[transition-state theory on r2SCAN+rVV10] PSG with a cation fraction P/(P + Si) of 1/9 (model Si32P4O74), reaction Si-O + H2O → Si-OH + H-O of one molecule with one Si-O bond, at one 1.62 Å bond picked as typical, with the attacked Si bonded to 4 O, and the leaving O to 2 Si at an angle of 148° to the bond (remark: not checked against measurements; the glass is a bond-switching model; no tunnelling or back reaction): pre-exponential factor including the ZPE term at 25 °C (log10 of the value in s⁻¹) = 13.7, intrinsic rate constant at 400 °C with the molecule in place at the bond (log10 of the value in s⁻¹) = 0.0, common logarithm of the rate per bond in s⁻¹ at sorption equilibrium with 1 bar of gas at 400 °C = -6.1, pre-exponential factor including the ZPE term at 400 °C (log10 of the value in s⁻¹) = 12.8, intrinsic rate constant at 900 °C with the molecule in place at the bond (log10 of the value in s⁻¹) = 5.1, common logarithm of the rate per bond in s⁻¹ at sorption equilibrium with 1 bar of gas at 900 °C = -1.3
[LAK ΔSCF on r2SCAN geometries] non-crystalline InGaZnO4 formed by cooling at 3 kelvin per picosecond, O atom (neighbours Zn at 1.84 Å (which has 4 O), Ga at 1.88 Å (5 O), In at 2.14 Å (6 O); 2.32 Å from the defect) at an O vacancy (charge 0; the missing O was bonded to 1 In, 1 Ga and 2 Zn; nearest metals Ga at 1.6 Å, Zn at 1.9 Å, Zn at 2.5 Å, In at 2.5 Å and Ga at 3.5 Å) (remark: not checked against measurements; a learned potential made the glass): O 1s chemical shift in binding energy, referenced to the average of all O sites in the defect-free film = -0.76 eV